Calculated properties

Q: What does HSE06 give for the (010) ScHf5C6 surface (space group No. 12) (14.7 Å thick)?
A: The density of states within about 0.2 eV of the Fermi energy is 0.225 states/eV per atom.

Task: estimate the BEEF-vdW result for a (101) film of Ag2In (about 8 Å thick ({610} on the underlying cubic axes), with Sn for the outermost In) (remark: doubtful).
Answer: density of states within about 0.2 eV of the Fermi energy 0.362 states/eV per atom

Task: estimate the HSE06 result for the (10-10) Hf2ZnC surface (space group No. 194) (8.4 Å thick).
Answer: density of states within about 0.2 eV of the Fermi energy 0.515 states/eV per atom

Q: What does TASK give for the (10-10) LiSnS2 surface (space group No. 166) (5.4 Å thick)?
A: The density of states within about 0.2 eV of the Fermi energy is 0.104 states/eV per atom.